Calculated properties

- Ni2DyP2(103) surface [I4/mmm]: the study of adsorption in HSE06 (starting from r²SCAN's structures) HSE06 adsorption energy of COOH -1.24 eV, COOH adsorption energy minus HCOO adsorption energy with the HSE06 hybrid functional 1.238 eV, HSE06 adsorption energy of HCOO -2.48 eV
- Al2AuTh(131) surface [Cmcm]: the study of adsorption in HSE06 (starting from r²SCAN's structures) HSE06 adsorption energy of COOH -1.96 eV, COOH adsorption energy minus HCOO adsorption energy with the HSE06 hybrid functional 1.108 eV, HSE06 adsorption energy of HCOO -3.07 eV
- Ni4La3P4(017) surface [Immm]: the study of adsorption in HSE06 (starting from r²SCAN's structures) HSE06 adsorption energy of COOH -2.43 eV, COOH adsorption energy minus HCOO adsorption energy with the HSE06 hybrid functional 0.554 eV, HSE06 adsorption energy of HCOO -2.99 eV
- Au3Ag3Li(010) surface [Cmmm]: the study of adsorption in HSE06 (starting from r²SCAN's structures) (remark: on one of two sides that nearly tie) HSE06 adsorption energy of COOH 0.21 eV, COOH adsorption energy minus HCOO adsorption energy with the HSE06 hybrid functional 0.925 eV
- Ag3Li(111) surface [Pm-3m]: the study of adsorption in HSE06 (starting from r²SCAN's structures) HSE06 adsorption energy of COOH -0.64 eV, HSE06 adsorption energy of HCOO -1.91 eV, COOH adsorption energy minus HCOO adsorption energy with the HSE06 hybrid functional 1.273 eV